TlBiCoCl6 (P312, trigonal) by r²SCAN+U+rVV10 -> heat of formation -1.1 eV atom⁻¹
Pa2Br8F (Immm, orthorhombic) by hybrid DFT (HSE06) -> largest unsigned sphere-projected magnetic moment among protactinium sites 0.82 μ_B
La2CuAg3Sn4 (P-4m2, tetragonal) by DFT (r2SCAN) -> La 5d partial density of states at the Fermi level per eV per La atom 0.58, La 4f partial density of states at the Fermi level per eV per La atom 0.11, Cu 3d partial density of states at the Fermi level per eV per Cu atom 0.11, Ag 4d partial density of states at the Fermi level per eV per Ag atom 0.071, Sn 5s partial density of states at the Fermi level per eV per Sn atom 0.051, Sn 5p partial density of states at the Fermi level per eV per Sn atom 0.39
Y3AsP2 (P-3m1, trigonal) by DFT (r2SCAN) -> electric field gradient V_zz at As 0.47 ×10²¹ V/m², asymmetry parameter of the electric field gradient at As 0.00, magnitude of e²qQ/h at the As site 3.52 MHz, highest As NQR frequency 1.76 MHz, electric field gradient V_zz at P -0.13 ×10²¹ V/m², asymmetry parameter of the electric field gradient at P 0.00
SrMg6Sn2 (P4/mmm, tetragonal) by DFT (r2SCAN) -> Sr 4d partial density of states at the Fermi level per eV per Sr atom 0.25, Sn 5s partial density of states at the Fermi level per eV per Sn atom 0.048, Sn 5p partial density of states at the Fermi level per eV per Sn atom 0.38
Li2Sn(BO3)2 (P-3) by r²SCAN+rVV10 -> electron density-of-states effective mass 0.67 m_0, CB effective density of states at 300 K 1.4e+19 per cm³, energy offset of the second conduction band from the first 2.72 eV, hole effective mass m_h* 5.3 m_0, density-of-states mass m_d* for holes 24 m_0, effective DOS N_v (T = 300 K) 3e+21 per cm³
Rh2HfAl (P4/mmm) by DFT (r2SCAN) -> density of states at the Fermi energy 0.41 per eV per atom
Hf3VSe8 (R-3m) by r²SCAN+rVV10 -> atomic volume 25 Å3/atom
CsHgAsSe3 (P2_1/c, monoclinic) by r²SCAN+rVV10 -> Cs 5p orbital occupancy per atom 6.0, mean energy of the filled cesium 5p states measured from the valence band edge -8.05 eV, Hg 5d orbital occupancy per atom 9.9, mean energy of the filled mercury 5d states measured from the valence band edge -6.47 eV, As 4s orbital occupancy per atom 1.8, mean energy of the filled arsenic 4s states measured from the valence band edge -10.53 eV
YScHg (P2_1/m, monoclinic) by DFT (r2SCAN) (remark: metallic, and in good metals electrons carry most of the heat) -> B/G 2.32, longitudinal wave speed c_L 3.87 km/s, shear sound velocity 2.03 km/s, mean sound speed 2.27 km/s, Debye temperature 230 K, minimum lattice contribution to the thermal conductivity 0.51 W/(m K)
C7H5Br2NO (P2_12_12_1, orthorhombic) by r²SCAN+rVV10 -> average Bader volume per C atom 10.2 Å3, average Bader volume per H atom 5.7 Å3, average Bader volume per O atom 16.8 Å3, average Bader volume per N atom 13.1 Å3, average Bader volume per Br atom 35.5 Å3
TiW3 (Immm, orthorhombic) by DFT (r2SCAN) -> average partial charge on titanium by Bader partitioning 1.26 e, average partial charge on tungsten by Bader partitioning -0.42 e
GaBF4 (Pnma) by DFT (r2SCAN) -> F 2p orbital occupancy per atom 5.5, mean energy of the filled fluorine 2p states measured from the valence band edge -3.97 eV
Sr4Au3In (Pmm2) by DFT (r2SCAN) -> Sr 4d partial density of states at the Fermi level per eV per Sr atom 0.62, Au 5d partial density of states at the Fermi level per eV per Au atom 0.038, In 5s partial density of states at the Fermi level per eV per In atom 0.023, In 5p partial density of states at the Fermi level per eV per In atom 1.01
Mg2ICl3 (P-3m1) by r²SCAN+rVV10 -> magnitude of e²qQ/h at the Cl site 6.39 MHz, highest Cl NQR frequency 3.44 MHz
LaPO (Cmcm) by DFT (r2SCAN) -> incompressibility 80 GPa